First-principles data

With r2SCAN meta-GGA, we obtain for GeHInSr in P3m1, trigonal a density of 5.22 g/cm³, an energy above competing phases of 3 meV/atom and a cohesive energy of 3.10 eV/atom.
Calculations on Nd2O3 in Ia-3 with r2SCAN meta-GGA yield a density of 6.47 g/cm³ and an energy above competing phases of -459 meV/atom. Experimentally, Nd2O3 (Ia-3) has a density of 6.63 g/cm³ (bixbyite).
With r2SCAN meta-GGA, we obtain for AsSe₄Th₅ in Immm, orthorhombic a density of 9.74 g/cm³, an energy above competing phases of 3 meV/atom, a cohesive energy of 5.98 eV/atom and a states at Fermi level of 0.66 per eV per atom.
Calculations on Sb₃Sn₃Zr₁₀ in P6̄2m, hexagonal with r2SCAN+rVV10 yield a density of 7.57 g/cm³, a cohesive energy of 5.65 eV/atom and a states at Fermi level of 0.608 per eV per atom.
Calculations on CuS₂Sc in P3m1, trigonal with r2SCAN meta-GGA yield a density of 3.96 g/cm³, an energy above competing phases of -30 meV/atom and a cohesive energy of 4.94 eV/atom.
Calculations on Ag₂₆F₂₇Sr in Fm3̄m, cubic with r2SCAN meta-GGA yield a density of 6.95 g/cm³, an energy above competing phases of 44 meV/atom, a cohesive energy of 3.11 eV/atom and a states at Fermi level of 0.04 per eV per atom.
With r2SCAN meta-GGA, we obtain for BaO₃Si in C2/c, monoclinic a density of 4.14 g/cm³, an energy above competing phases of -20 meV/atom and a cohesive energy of 6.29 eV/atom. Experiment gives BaO3Si (orthorhombic, P212121) a density of 4.399 g/cm³ (298 K).
With r2SCAN+rVV10, we obtain for hexagonal ErInO₃ a density of 8.08 g/cm³ and an energy above competing phases of 14 meV/atom.
Calculations on Hf₅Se in C2/m, monoclinic with r2SCAN meta-GGA yield a density of 12.82 g/cm³, an energy above competing phases of 264 meV/atom, a cohesive energy of 5.93 eV/atom and a states at Fermi level of 0.86 per eV per atom.
With DFT (PBEsol), we obtain for anti-CdI2-type OTi₂ a density of 5.20 g/cm³, an energy above competing phases of 40 meV/atom and a states at Fermi level of 0.35 per eV per atom. Experimentally, OTi2 (P-3m1) has a density of 5 g/cm³ (hexagonal, X-ray density).
Calculations on GaGe₂Sb in I4̄2d, tetragonal with r2SCAN+rVV10 yield a density of 5.44 g/cm³, an energy above competing phases of 111 meV/atom and a cohesive energy of 3.48 eV/atom.
With r2SCAN+rVV10, we obtain for As₄Ba₃Li₄ in Immm, orthorhombic a density of 4.66 g/cm³, an energy above competing phases of -7 meV/atom and a cohesive energy of 3.44 eV/atom.